Simulation summary

| formula | space group | theory | mean distance from Al to its 3 nearest neighbours [Å] |
|---|---|---|---|
| In3Al3N5As | Cm, no. 8 | r2SCAN | 1.988 |
| Sr4Au6AlGa | Fmm2, no. 42 | r2SCAN | 2.527 |
| Ba3Al2GeSi | C2/c, no. 15 | r2SCAN | 2.574 |